DFT results

* clinoenstatite (MgSiO₃) in P2₁/c, #14, hydrogen in an interstitial position (Hᵢ): DD-RSH-CAM (1-/1+) level relative to the valence band maximum 6.53 eV, (1-/1+) level's depth below the conduction band minimum 2.79 eV